trigonal Sc₂H₂FBr₃ (space group #156) / rVV10 / hole mass (harmonic mean over directions): 1.466 m_e / shear modulus (Hill average): 19.39 GPa / Young's modulus (Hill average): 49.94 GPa / elastic constant C11: 126.2 GPa / elastic constant C12: 45.43 GPa
cubic KSrP (space group #216) / WC (remark: doubtful) / hole mass (harmonic mean over directions): 1.345 m_e
rhombohedral AlRhF₆ (space group #148) / r²SCAN+D3(BJ)-ATM (remark: doubtful) / hole mass (harmonic mean over directions): 6.426 m_e
orthorhombic CsK₂Br₃ (space group #71) / LDA / hole mass (harmonic mean over directions): 1.340 m_e
orthorhombic HgPbSe₂ (space group #26) / r²SCAN / hole mass (harmonic mean over directions): 0.582 m_e
monoclinic InAlGa₂Se₆ (space group #8) / GGA-PBEsol / hole mass (harmonic mean over directions): 0.809 m_e / shear modulus (Hill average): 25.12 GPa / Young's modulus (Hill average): 65.59 GPa / Poisson's ratio (Hill average): 0.305 / longitudinal speed of sound in a polycrystal: 4.079 km/s
tetragonal ordered Sn₀.₃₇₅Si₀.₆₂₅ (space group #121) / LDA / hole mass (harmonic mean over directions): 0.123 m_e / shear modulus (Hill average): 44.47 GPa / Young's modulus (Hill average): 110.3 GPa / elastic constant C11: 114.1 GPa / elastic constant C12: 48.67 GPa
orthorhombic Sn₃ZnSe₄ (space group #38) / vdW-DF2 (remark: doubtful: the gap is so narrow that the bands may be inverted) / hole mass (harmonic mean over directions): 0.329 m_e
monoclinic BaAu₂SiSe₂Te₂ (space group #5) / GGA-PBEsol / hole mass (harmonic mean over directions): 0.508 m_e
hexagonal Y₃CuPbS₇ (space group #173) / r²SCAN / hole mass (harmonic mean over directions): 0.933 m_e
cubic RbKZn₂F₆ (space group #225) / WC (remark: doubtful) / hole mass (harmonic mean over directions): 1.102 m_e
monoclinic BaSrLa₂F₁₀ (space group #5) / r²SCAN (remark: doubtful) / hole mass (harmonic mean over directions): 2.788 m_e
tetragonal ordered Ga₀.₈In₀.₂As (space group #119) / r²SCAN / hole mass (harmonic mean over directions): 0.099 m_e
orthorhombic CaO₃ (space group #41) / AK13 / hole mass (harmonic mean over directions): 2.472 m_e
K2NaAuO (space group P4/mmm) / GGA-PBEsol (remark: doubtful) / hole mass (harmonic mean over directions): 1.461 m_e
tetragonal YAlO₂S (space group #99) / LDA (remark: doubtful) / hole mass (harmonic mean over directions): 0.769 m_e
orthorhombic Pb₂CdSSe₂ (space group #44) / mBEEF (remark: doubtful) / hole mass (harmonic mean over directions): 0.323 m_e
monoclinic As₄Se₄I₃Br (space group #8) / r²SCAN+D3(BJ) / hole mass (harmonic mean over directions): 1.067 m_e / highest zone-centre vibration of the computed cell: 252.0 cm⁻¹ / energy of mixing from AsSeBr and AsSeI in the P21/m structure: 1.539 meV/atom
monoclinic barium gallate (space group #5) / GGA-PBEsol / hole mass (harmonic mean over directions): 1.406 m_e / shear modulus (Hill average): 32.58 GPa / Young's modulus (Hill average): 84.89 GPa / highest zone-centre vibration of the computed cell: 760.8 cm⁻¹ / Poisson's ratio (Hill average): 0.303 / longitudinal speed of sound in a polycrystal: 4.713 km/s
tetragonal MgAlGaSnAs₄ (space group #82) / r²SCAN / hole mass (harmonic mean over directions): 0.204 m_e / highest zone-centre vibration of the computed cell: 334.7 cm⁻¹ / energy of mixing from MgGa2SnAs4 and MgAl2SnAs4 in the I-42m structure: 1.309 meV/atom
triclinic Sc₂AsPS₈ (space group #1) / r²SCAN+D3(BJ) / hole mass (harmonic mean over directions): 1.414 m_e / highest zone-centre vibration of the computed cell: 597.3 cm⁻¹ / energy of mixing from ScPS4 and ScAsS4 in the P-1 structure: 2.368 meV/atom
hexagonal Ca₂SrI₆ (space group #189) / WC (remark: doubtful) / hole mass (harmonic mean over directions): 2.776 m_e
trigonal GaAlAsSb (space group #156) / TASK / hole mass (harmonic mean over directions): 0.197 m_e
orthorhombic BeZn₃SeTeS₂ (space group #25) / r²SCAN (remark: doubtful) / hole mass (harmonic mean over directions): 0.472 m_e